Calculated properties

ordered MoS0.5Se1.5, atomically thin sheet, strained +0.8% along both in-plane axes; HSE06@PBE; computed minimum direct band gap 1.840 eV
SbNbO4 [Cmmm, orthorhombic], P = 12 GPa; HSEsol; computed minimum direct band gap 0.472 eV; vs experiment: SbNbO4 (Pna21) at ambient pressure: band gap 3.1 eV (powder)